Calculated properties

crystal	space group	case	functional	result
VMnSe5	P21/m	on the lattice of NbMnSe5	r2SCAN+rVV10	calculated E_g 0.00 eV
TaCu3	No. 187	-	HSE	bulk modulus 132 GPa